First-principles data

Compound  Space group  Functional  Remark  Electron band mass [mₑ]
LiAgTa2O6  R3  r2SCAN+D3(BJ)-ATM  -  1.04
Ca3ZnO4  Pm  r2SCAN  -  0.38
MgCd2Zn2O5  Imm2  PBEsol  -  0.11
half-Heusler NbIrGe  -  LDA  -  0.22
BeZn4SSe4  R3m  HSE12s  -  0.18
Be2SnGeP4  I-4  EV93  -  0.38
ScInS2  R-3m  r2SCAN  -  0.86
ScGaAl2N4  Pm  MGGAC  -  0.30
Au2CdSiSe4  I-42m  HSE06  -  0.06
ordered Mg0.25Hg0.75S  C2/m  PBEsol  doubtful: two programs disagree under PBEsol  0.44
SrBa2PbTeSe3  Pm  r2SCAN+rVV10  -  0.42
Rb2ZnGeTe4  I-42m  r2SCAN  -  0.37
ZnBi2TiO6  R3  TM  -  1.08
CrAl4  Im-3m  HSE06  doubtful: the gap is so narrow that the bands may be inverted  0.09
ZrRhAs  F-43m  r2SCAN  doubtful  0.39
Mg5S4Se  I4/mmm  r2SCAN  doubtful  0.35
BaCaBiBr  R-3m  r2SCAN+D4  -  0.67
NaRbTe  F-43m  LDA  -  0.25
SrIn2SnO6  R-3  HLE17  -  0.41
Cd3PBr2Cl  Pm  PBEsol  -  0.19
Ca6ZrSe8  Fm-3m  LDA  -  0.63
CaCdBr2  R-3m  PBEsol  -  0.40
K2GaCl5  I4mm  BLYP  -  0.68
LaBiGa2O6  R3  LDA  -  0.44
PbGe2Te3  Cm  rev-vdW-DF2  -  0.16
Pb7S5Se2  R-3m  LDA  doubtful: the gap is so narrow that the bands may be inverted  0.12
ZrNb3O6  R-3  r2SCAN+D3(BJ)-ATM  -  2.47
CdHgZnS3  Imm2  TASK  -  0.19
MgWSe4  C2/c  TASK  doubtful  0.60
K3AuC4N4  R3c  r2SCAN+D3(BJ)-ATM  -  4.07
Sr2SnS3Se  Ama2  N12  -  0.40
Mg2Al3InO8  Cm  HSE06  -  0.43